Simulation summary

the reaction MoOCl4* + B* → MoOCl3* + BCl* on Mo(110) precovered with 23.2 B per nm² (1.12 nm² cell) was studied in optB88-vdW//rev-vdW-DF2 (remark: the same calculation in rev-vdW-DF2 missed its lab check on clean surfaces' barriers; an adsorbed state may be short-lived; the barrier may be too high, as the path starts above the reactants' lowest state; DFT didn't follow the whole path), where its E<sub>a</sub> relative to separately adsorbed reactants equals 1.06 eV.
Within rev-vdW-DF2, the reaction Rh(cod)(Cp)* + O* → Rh(Cp)* + cyclo[CH(O)CH2CH2CHCHCH2CH2CH]* on Rh(111) (cod: 1,5-cyclooctadiene) (remark: this method missed its lab check; the path may rise further; only an estimate, as no saddle converged) is found to have an E<sub>a</sub> relative to separately adsorbed reactants of 1.16 eV.